{"compound": "ordered InSe0.5S0.5", "space_group": "P3m1, trigonal", "system": "V_{Se}^× center, Se-rich", "method": "r2SCAN+rVV10", "formation energy [eV]": 2.36}
{"compound": "NbPSe", "space_group": "Immm, orthorhombic", "method": "r2SCAN", "shear modulus [GPa]": 80, "Young's modulus [GPa]": 200}
{"compound": "CdZn4Se4S", "space_group": "Imm2, orthorhombic", "method": "r2SCAN+rVV10", "shear modulus [GPa]": 27, "Young's modulus [GPa]": 70}
{"compound": "indium fluoride (InF)", "space_group": "Pbcm, orthorhombic", "system": "V_{F} center", "method": "the study of a defect in HSE06 (with r2SCAN+rVV10's lattice and size correction)", "defect's acceptor level by HSE06, above the valence-band top [eV]": 0.75, "distance of the anion vacancy's deepest level from a band edge, by HSE06 [eV]": 0.15, "defect's donor level by HSE06, below the conduction-band bottom [eV]": 0.15}
{"compound": "strontium aluminum oxide (Sr12Al14O33)", "space_group": "I-4, tetragonal", "system": "Fe_{Al} center", "method": "the study of a defect (r2SCAN, against HSE06's band edges)", "defect's formation energy in mid-gap, under the growth that favours it [eV]": 0.16}
{"compound": "hafnium zirconium oxide (HfZr4O)", "space_group": "C2/c, monoclinic", "system": "(310) surface plane", "method": "r2SCAN", "surface energy [J/m²]": 1.98}
{"compound": "calcium yttrium copper silicide (CaYCu4Si4)", "space_group": "P4/mmm, tetragonal", "method": "PBEsol", "shear modulus [GPa]": 70, "Young's modulus [GPa]": 175}
{"compound": "titanium ruthenium silicide (Ti3Ru4Si)", "space_group": "R-3m, rhombohedral", "method": "r2SCAN", "bulk modulus [GPa]": 247}
{"compound": "CuZnGaS3", "space_group": "I-42d", "method": "r2SCAN+rVV10", "bulk modulus [GPa]": 87}
{"compound": "Bi8TaSb7O32", "space_group": "P-1, triclinic", "method": "G0W0 with spin-orbit coupling", "calculated band gap [eV]": 4.36}
{"compound": "(11-2) orthorhombic YNiO3 perovskite surface", "method": "r2SCAN", "surface energy [J/m²]": 1.46}
{"compound": "Pt3Cd2", "space_group": "P4/m", "system": "(201) surface", "method": "r2SCAN", "work function [eV]": 4.68}
{"compound": "YCuTe2", "space_group": "P2/m", "system": "neutral Cu vacancy", "method": "r2SCAN", "change of the net moment by a vacancy [μB]": 0.00}
{"compound": "(010) CdAsP surface", "space_group": "Pna21, orthorhombic", "method": "r2SCAN", "remark": "may be polar", "surface energy [J/m²]": 0.64}
{"compound": "dysprosium manganese silicide (Dy2Mn3Si5)", "space_group": "P4/mnc, tetragonal", "method": "r2SCAN", "remark": "4f moments left out; the magnetic order is undecided", "largest atomic moment [μB]": 2.45, "magnetisation [T]": 0.13, "size of the spin polarisation at Fermi level [%]": 12, "lead of parallel spins over the best other order [meV per magnetic atom]": -60}
{"compound": "ordered In0.75Al0.25As", "space_group": "I-42m, tetragonal", "method": "r2SCAN", "calculated band gap [eV]": 0.67}
{"compound": "(10-14) Bi4GeSe7 surface", "space_group": "P-3m1, trigonal", "method": "r2SCAN+rVV10", "surface energy [J/m²]": 0.44}
{"compound": "In4Se3S2", "space_group": "P3m1", "method": "r2SCAN+rVV10", "shear modulus [GPa]": 16, "Young's modulus [GPa]": 42}
{"compound": "iron scandium vanadium oxide (FeSc8V7O32)", "space_group": "P1, triclinic", "method": "r2SCAN", "bulk modulus [GPa]": 159}
{"compound": "ErBi", "space_group": "Fm-3m", "method": "r2SCAN+rVV10", "mean energy of a set of vacancies [eV]": 2.69}
{"compound": "ordered AgTe1.5S0.5", "space_group": "Cc, monoclinic", "method": "r2SCAN+rVV10", "volume [Å³ per atom]": 26.1}
{"compound": "DyMoO4Br", "space_group": "P-1, triclinic", "method": "HSE06", "remark": "4f moments left out", "net magnetic moment [μB per atom]": 0.00}
{"compound": "zirconium nickel nitride (Zr6Ni2N)", "space_group": "C2/m, monoclinic", "system": "(310) surface plane, spin polarization neglected", "method": "r2SCAN", "surface energy [J/m²]": 1.79}
{"compound": "scandium titanium nitride (Sc5Ti3N8)", "space_group": "R-3m, rhombohedral", "method": "r2SCAN+rVV10", "bulk modulus [GPa]": 247}
{"compound": "Ni2TaAl", "space_group": "Fm-3m", "system": "(110) surface", "method": "RPBE", "adsorption energy of whole H2O in RPBE [eV]": -0.73}
{"compound": "scandium zirconium oxide (Sc2Zr5O13)", "space_group": "R3, rhombohedral", "system": "(3-2-12) surface plane", "method": "r2SCAN", "surface energy [J/m²]": 1.06}
{"compound": "scandium titanium iridium boride (Sc2TiIr5B2)", "space_group": "P4/mbm, tetragonal", "system": "(101) surface plane", "method": "PBEsol", "surface energy [J/m²]": 2.74}
{"compound": "plutonium telluride (PuTe3)", "space_group": "Cmcm, orthorhombic", "method": "r2SCAN+rVV10", "volume [Å³ per atom]": 30.5}
{"compound": "Co15Sn(CO3)16", "space_group": "R-3, rhombohedral", "method": "r2SCAN+U", "density [g/cm³]": 4.23, "energy above competing phases [meV/atom]": 25}
{"compound": "(001) γ-TiAl surface", "space_group": "P4/mmm, tetragonal", "method": "r2SCAN+rVV10", "surface energy [J/m²]": 2.52}
{"compound": "Pt-Cd compound Pt7Cd", "space_group": "Fm-3m, cubic", "method": "r2SCAN", "volume [Å³ per atom]": 15.6}
{"compound": "In2TeSe2", "space_group": "I41md, tetragonal", "method": "HSE06", "calculated least direct gap [eV]": 2.20}